sulfur atom replacing ruthenium at the Σ3 [11̄0](112) symmetric tilt grain boundary in RuAl of CsCl type, most compressed Ru substitutional site, solute coverage 1/0.87 nm⁻² / DFT-r2SCAN (remark: not checked against measurements; the host has moments that may be an artifact) / segregation energy relative to a substitutional site in bulk RuAl (negative = favorable segregation) 0.21 eV